{"compound": "MnIn2HfO6", "space_group": "R3", "system": "neutral indium vacancy defect (site 2 of 2), vs. pure elements, 40 atoms/cell", "method": "r2SCAN meta-GGA", "remark": "doubtful", "formation energy E_f [eV]": 3.48}
{"compound": "Ba2CaS3", "space_group": "P-3m1", "system": "Sb substituting for S (next to 3 Ba and 3 Ca), 1 in 12", "method": "DFT-LDA", "calculated largest gap near E_F [eV]": 1.136, "calculated gap between the highest occupied and lowest unoccupied levels [eV]": 0.000}
{"compound": "Sc5GeS5", "system": "(100)-oriented film, slab thickness of about 11 Å, indexed in the ordered cell, Sc atoms nearest the surface replaced with Y", "method": "r2SCAN meta-GGA", "average DOS within approximately ±0.2 eV of the Fermi level [states/eV per atom]": 0.286}
{"compound": "SrAg3Ga2", "space_group": "P-1", "method": "HSE06 hybrid DFT", "average DOS within approximately ±0.4 eV of the Fermi level [states/eV per atom]": 0.375}
{"compound": "MgPd7Sb2As2", "space_group": "C2/m", "system": "neutral interstitial boron, 48-site supercell", "method": "r2SCAN meta-GGA", "maximum displacement of a host atom from its unrelaxed position [Å]": 0.229}
{"compound": "Ru4Rh3", "space_group": "P6_3/m", "method": "MS-B86bl", "remark": "doubtful: it includes the strain energy of another functional's geometry", "E_f [eV per atom]": 0.00}
{"compound": "La2Ni3GaGe4", "space_group": "P-4m2", "system": "neutral germanium antisite on the nickel site (4-fold site), vs. pure elements, 30 atoms/cell", "method": "r2SCAN meta-GGA", "formation energy E_f [eV]": 0.75}
{"compound": "In8Al", "system": "(100)-oriented film, approximately 10 Å thick", "method": "WC", "average DOS within approximately ±0.2 eV of the Fermi level [states/eV per atom]": 0.478}
{"compound": "HfTiVTa2C5", "space_group": "Pm", "method": "MACE-MPA-0 (machine-learned potential)", "transverse sound velocity v_t of the polycrystalline aggregate [km s⁻¹]": 4.355, "Debye characteristic temperature from elastic data [K]": 648.6}
{"compound": "Ca2MnI6", "system": "neutral iodine vacancy defect in a sheet, 36-site supercell", "method": "HISS", "remark": "doubtful", "CBM depth below vacuum [eV]": 2.57}
{"compound": "c-Hf3N4", "system": "substitutional titanium impurity at the hafnium site, 1 out of 12", "method": "PBE0", "calculated largest gap near E_F [eV]": 2.400, "calculated gap between the highest occupied and lowest unoccupied levels [eV]": 2.400, "experiment": "undoped Hf3N4 (cubic (c-Hf3N4), I-43d): band gap = 1.8 eV"}
{"compound": "Sr2GaAl7", "space_group": "P-4m2", "system": "substitutional germanium impurity at the gallium site, 1 out of 4", "method": "r2SCAN meta-GGA", "cell length a [Å]": 4.472, "length of lattice vector c [Å]": 11.09, "average distance from the dopant site to its 4 nearest neighbors [Å]": 2.665, "change in average atomic volume [%]": 0.293}
{"compound": "LaBiTe", "space_group": "Pnma", "system": "neutral bismuth vacancy defect, vs. pure elements, 24 atoms/cell", "method": "MS2", "remark": "doubtful: it includes the strain energy of another functional's geometry", "formation energy E_f [eV]": 1.66}
{"compound": "CaLaZnIn", "space_group": "F-43m", "system": "(110) surface, 10.7 Å film", "method": "HSE06 hybrid DFT", "E_vac − E_F [eV]": 3.36}
{"compound": "CdSb2", "space_group": "I4_122", "system": "neutral cadmium interstitial, cadmium-rich, 24 atoms/cell", "method": "DFT-LDA", "remark": "doubtful: it includes the strain energy of another functional's geometry", "formation energy E_f [eV]": 0.45}
{"compound": "W4Cr5", "space_group": "I4/mmm", "system": "(110) surface, 12.6 Å film", "method": "DFT (PBEsol)", "γ_surf [J m⁻²]": 3.25}